Calculated properties

formula & symmetry & case & functional & result \\
\hline
NbSn & Cmcm & (001) surface, 11.1 Å film & PET-OMat-S (machine-learned potential) & surface energy σ 1.7 J m-2 \\
SrCaSe3S & Aem2 & - & SevenNet-l3i5 (machine-learned potential) & average volume per atom 25 Å^3/atom \\
L12 TaCo$_{3}$ & - & - & r2SCAN+rVV10 & DOS within ~0.4 eV of E$_{F}$ 0.790 states/eV per atom \\
AgCuAl & P2$_{1}$/m & (001) surface, 8.2 Å film & EAM (force field) & surface energy σ 1.4 J m-2 \\
ZnAlNO & Pca2$_{1}$ & (100) surface, 13.7 Å film & PBEsol & surface energy σ 1.6 J m-2 \\
SrPd$_{2}$Ga & Pmmn & - & LDA & DOS within ~0.4 eV of E$_{F}$ 0.351 states/eV per atom \\
RuAl$_{6}$ & Cmcm & substitutional Ge impurity at the Ru site, 1 in 4 & r2SCAN & DOS within ~0.4 eV of E$_{F}$ 0.349 states/eV per atom \\
Cs$_{2}$TeCl$_{4}$Br$_{2}$ & I4/mmm & (101) surface, 12.2 Å film & r2SCAN & CBM depth below vacuum 3.5 eV \\